{"compound": "MgTi2Ga2", "space_group": "P4/mbm", "method": "r2SCAN meta-GGA", "absolute value of eQV_zz/h at the titanium nucleus [MHz]": 27.2, "highest nuclear quadrupole resonance frequency of titanium [MHz]": 5.82, "Vzz(Ga) [×10²¹ V/m²]": 0.29, "EFG asymmetry parameter η at the Ga site": 0.58, "absolute value of eQV_zz/h at the gallium nucleus [MHz]": 1.22, "highest nuclear quadrupole resonance frequency of gallium [MHz]": 0.641}
{"compound": "Sr₃RhAg₂", "space_group": "Pnma, no. 62", "method": "r2SCAN meta-GGA", "Sr 4d projected DOS at the Fermi level (states/eV per Sr atom)": 0.61, "Rh 4d projected DOS at the Fermi level (states/eV per Rh atom)": 0.59, "Ag 4d projected DOS at the Fermi level (states/eV per Ag atom)": 0.045}
{"compound": "Ca₂Bi₂O₇", "space_group": "Imma, no. 74", "method": "r2SCAN meta-GGA", "modulus of rigidity [GPa]": 69.2, "elastic modulus [GPa]": 174, "Poisson's ratio ν": 0.26, "density [g/cm3]": 6.52, "bulk modulus [GPa]": 121, "universal anisotropy index A^U": 0.06}
{"compound": "LaMg₆Zn₂", "space_group": "P4/mmm, no. 123", "method": "r2SCAN meta-GGA", "bulk modulus B [GPa]": 46}
{"compound": "MnInBrCl₂", "space_group": "P2₁/m, no. 11", "method": "r²SCAN+U+rVV10", "electron effective mass m* [mₑ]": 0.61}
{"compound": "TaMoS₄", "space_group": "Pm, no. 6", "method": "r²SCAN+rVV10", "mean Bader atomic volume of tantalum [Å^3]": 12.1, "mean Bader atomic volume of molybdenum [Å^3]": 12.9, "mean Bader atomic volume of sulfur [Å^3]": 21.8}
{"compound": "Y₆PoO₁₂", "space_group": "R3̄, no. 148", "method": "r²SCAN + SOC", "valence-band spin splitting Δv [meV]": 0.00, "valence-band spin-splitting coefficient α [eV Å]": 0.00, "SOC-induced conduction-band spin splitting [meV]": 0.00, "spin-splitting parameter α of the conduction band [eV Å]": 0.00}
{"compound": "La₂Ru₂Zn", "space_group": "C2/c, no. 15", "method": "r2SCAN meta-GGA", "dNN(La–Ru) [Å]": 2.51, "dNN(Ru–Zn) [Å]": 2.61}
{"compound": "ScZrPt₂", "space_group": "Cmcm, no. 63", "method": "r2SCAN meta-GGA", "Drude plasma energy ħΩ_p [eV]": 3.96, "root mean square (RMS) electron velocity on the Fermi surface [×10⁵ m/s]": 4.50, "resistivity–mean free path product (ρλ) [×10⁻¹⁶ Ω m²]": 15.3, "ωp,min [eV]": 2.42, "largest principal plasma frequency [eV]": 5.66, "ρλ along the most favorable axis [×10⁻¹⁶ Ω m²]": 7.68}
{"compound": "Sr₄MnAs₄", "space_group": "P4₂/nmc, no. 137", "method": "r²SCAN+rVV10", "remark": "metallic, and in good metals electrons carry most of the heat", "Pugh's ductility index (B/G)": 1.89, "longitudinal sound velocity vL [km s⁻¹]": 4.19, "vt [km s⁻¹]": 2.33, "vm [km s⁻¹]": 2.60, "ΘD [K]": 252, "lower limit of lattice thermal conductivity [W/(m·K)]": 0.52}
{"compound": "Y₄MgAg₃", "space_group": "Pmmm, no. 47", "method": "r2SCAN meta-GGA", "Vzz(Mg) [×10²¹ V/m²]": -0.54, "EFG asymmetry parameter η at the Mg site": 0.61, "absolute value of eQV_zz/h at the magnesium nucleus [MHz]": 2.60, "highest nuclear quadrupole resonance frequency of magnesium [MHz]": 0.734}
{"compound": "Ta₆Fe₅Co", "space_group": "Immm, no. 71", "method": "r2SCAN meta-GGA", "enthalpy of formation [eV/atom]": -0.07}